Calculated properties

formula & space group & case & theory & remark & bulk resistivity at room temperature [micro-ohm cm] & experimental value \\
\hline
tetragonal LaRuCoAs2 & I-4m2, no. 119 & - & r2SCAN meta-GGA & - & 39 & - \\
TiZnSi & Cmcm & - & DFT (PBEsol) & - & 45 & - \\
tetragonal Mo5W3 & P4/mmm, no. 123 & using the Ta5W3 cell parameters & DFT (PBEsol) & - & 8 & - \\
CoPtW2P4 & P-3m1 & on the lattice of CoNiW2P4 & DFT (PBEsol) & - & 33 & - \\
Au & Fm-3m & +1.5% biaxial strain in the (111) plane & r2SCAN meta-GGA & doubtful: the k-mesh, or the interpolation on it, may be too coarse & 3 & unstrained Au (fcc, Fm-3m): resistivity 2.2 μΩ cm (300 K) \\
tetragonal NbPdAl & I4mm, no. 107 & using the NbPdGa cell parameters & DFT (PBEsol) & - & 12 & - \\
orthorhombic YHfB4 & Immm, no. 71 & - & r2SCAN meta-GGA & - & 9 & - \\
hexagonal TiAlC2 & P-6m2, no. 187 & - & r2SCAN meta-GGA & - & 47 & - \\
Au2AgCu & Cmmm & - & DFT (PBEsol) & - & 3 & - \\
trigonal Y2HfP3 & P-3m1, no. 164 & - & DFT (PBEsol) & - & 21 & - \\
tetragonal Sr3CaCu2 & P4/mmm, no. 123 & - & r2SCAN meta-GGA & - & 27 & - \\
rhombohedral CaPd2Sb & R-3m, no. 166 & - & r2SCAN meta-GGA & - & 27 & - \\
tetragonal NbMoN & P4/nmm, no. 129 & - & DFT (PBEsol) & - & 13 & - \\
L21 ScAg2In & - & - & DFT (PBEsol) & - & 19 & - \\
TiZrW2N4 & Amm2 & - & r2SCAN meta-GGA & doubtful & 41 & - \\
orthorhombic Hf2ZrTiN2 & Amm2, no. 38 & - & DFT (PBEsol) & - & 27 & - \\
rhombohedral RhCu2Al4 & R-3m, no. 166 & - & r2SCAN meta-GGA & - & 15 & - \\
rhombohedral Cu5In & R32, no. 155 & - & r2SCAN meta-GGA & - & 4 & - \\
trigonal TiNbCN & P-3m1, no. 164 & using the TiMoCN cell parameters & DFT (PBEsol) & - & 40 & - \\
hexagonal Sc2GeN & P63/mmc, no. 194 & - & r2SCAN meta-GGA & - & 40 & - \\
tetragonal W2AlSi3 & P4mm, no. 99 & - & DFT (PBEsol) & - & 23 & - \\
Ti2CAs & R-3m & - & r2SCAN meta-GGA & - & 42 & - \\
hexagonal Lu2In & P63/mmc, no. 194 & - & DFT (PBEsol) & - & 73 & - \\
tetragonal ScZrAu6 & P4/mmm, no. 123 & using the ScZrRh6 cell parameters & r2SCAN meta-GGA & - & 46 & - \\
Ta3W2Mo & P3m1 & - & r2SCAN meta-GGA & - & 8 & - \\
orthorhombic Lu2AlSi2 & Immm, no. 71 & - & DFT (PBEsol) & - & 21 & - \\
cubic PdGeTe & F-43m, no. 216 & - & DFT (PBEsol) & doubtful & 23 & - \\
orthorhombic Sr2CdAu & Amm2, no. 38 & using the Sr2MgAu cell parameters & DFT (PBEsol) & - & 26 & - \\
hexagonal Nb2PtAl3 & P63/mmc, no. 194 & using the Nb2NiAl3 cell parameters & r2SCAN meta-GGA & - & 13 & - \\
Cu6MgAl & P-6m2 & - & DFT (PBEsol) & - & 5 & - \\
tetragonal CuNiZn2 & P4/mmm, no. 123 & - & r2SCAN meta-GGA & - & 6 & - \\
tetragonal NbAu3 & P4/mmm, no. 123 & - & DFT (PBEsol) & - & 12 & - \\